According to r2SCAN meta-GGA, the Ni12Co5Fe (010) surface (space group #65) (slab thickness = 10.5 Å) has a mean NN distance of 2.424 Å, a film thickness measured between the outermost atomic centers of 8.679 Å and a minimum distance between any two atoms of 2.408 Å. According to r2SCAN meta-GGA, the GaPd2Ba (11-20) surface (space group #194) (slab thickness = 8.8 Å) has a mean NN distance of 2.715 Å, a film thickness measured between the outermost atomic centers of 7.227 Å and a minimum distance between any two atoms of 2.525 Å. According to r2SCAN meta-GGA, the In5Sr (10-10) surface (space group #191) (slab thickness = 9.0 Å) has a mean NN distance of 3.109 Å, a film thickness measured between the outermost atomic centers of 7.328 Å and a minimum distance between any two atoms of 2.948 Å. At the HSE06 hybrid DFT level, the ZnSrOTe (11-20) surface (space group #186) (slab thickness = 4.2 Å) shows a mean NN distance of 2.127 Å, a film thickness measured between the outermost atomic centers of 2.898 Å and a minimum distance between any two atoms of 1.829 Å. According to HSE06 hybrid DFT, Rb2OsO2F4 (space group C2/m) (remark: doubtful: two programs disagree under PBEsol) has a mean NN distance of 2.129 Å, a unit-cell parameter a of 10.23 Å, a unit-cell edge length b of 6.187 Å, a c-axis lattice parameter of 4.896 Å and a mean interatomic distance between rubidium and its 12 nearest neighbouring atoms of 3.085 Å. According to r2SCAN meta-GGA, the (11-20) surface of SrIrZnSn (space group R3m) (6.6 Å film) has a mean NN distance of 2.695 Å, a film thickness measured between the outermost atomic centers of 4.835 Å and a minimum distance between any two atoms of 2.490 Å. According to r2SCAN meta-GGA, the ZrPdAs2 (100) surface (space group #129) (slab thickness = 3.9 Å) has a mean NN distance of 2.566 Å, a film thickness measured between the outermost atomic centers of 2.603 Å and a minimum distance between any two atoms of 2.512 Å. At the DFT (PBEsol) level, a (110) surface slab of Ni4CoFe5 (approximately 8 Å in thickness, {310}-oriented in the parent tetragonal frame, platinum in place of the outermost iron) shows a mean NN distance of 2.425 Å, a distance between the outermost atomic planes of 7.277 Å and a nearest-neighbor distance between a substituted site and the rest of the film of 2.505 Å. According to HSE06 hybrid DFT, the Li4SeO5 (001) surface (space group #15) (slab thickness = 15.5 Å) has a mean NN distance of 1.802 Å, a film thickness measured between the outermost atomic centers of 14.19 Å and a minimum distance between any two atoms of 1.680 Å. At the DFT (PBEsol) level, the Sn2Ag4Ba3 (010) surface (space group #12) (slab thickness = 7.2 Å) shows a mean NN distance of 2.974 Å, a film thickness measured between the outermost atomic centers of 5.035 Å and a minimum distance between any two atoms of 2.723 Å. At the HSE06 hybrid DFT level, the Sc2S2Se (100) surface (space group #71) (slab thickness = 11.1 Å) shows a mean NN distance of 2.481 Å, a film thickness measured between the outermost atomic centers of 9.669 Å and a minimum distance between any two atoms of 2.360 Å. At the r2SCAN meta-GGA level, the (100) surface of La2Ni2Ga (space group C2/c) (13.6 Å film) shows a mean NN distance of 2.578 Å, a film thickness measured between the outermost atomic centers of 12.25 Å and a minimum distance between any two atoms of 2.406 Å. According to r²SCAN+D3(BJ), a two-dimensional (2D) nanosheet of 4H-gallium monoselenide (1-layer) has a mean NN distance of 2.446 Å, a distance between the outermost atomic planes of 4.756 Å and a unit-cell parameter a of 3.751 Å. According to r2SCAN meta-GGA, the Al6Zn2Ni (10-10) surface (space group #189) (slab thickness = 6.0 Å) has a mean NN distance of 2.522 Å, a film thickness measured between the outermost atomic centers of 4.379 Å and a minimum distance between any two atoms of 2.443 Å. According to r2SCAN meta-GGA, the (110) surface of Mo5Ir4Rh (space group P4/mmm) (5.8 Å film) has a mean NN distance of 2.684 Å, a film thickness measured between the outermost atomic centers of 3.843 Å and a minimum distance between any two atoms of 2.668 Å. At the r2SCAN meta-GGA level, the GaIn2La3 (10-10) surface (space group #164) (slab thickness = 14.1 Å) shows a mean NN distance of 3.245 Å, a film thickness measured between the outermost atomic centers of 12.45 Å and a minimum distance between any two atoms of 3.158 Å.